Simulation summary

r²SCAN run on Zn5Ni2La in Immm, #71 finished: formation energy per atom = -0.29 eV/atom
r²SCAN run on CdRhZr4 in P4/mmm, #123 finished: formation energy per atom = -0.36 eV/atom